First-principles data

PTaO₄ (Cmmm)
functional: DFT (PBE)
remark: doubtful: it includes the strain energy of another functional's geometry
formation energy from the elements: -1.87 eV atom⁻¹

Ba3SiSe (P3m1)
functional: PET-OMat-S (machine-learned potential)
formation energy from the elements: -0.76 eV atom⁻¹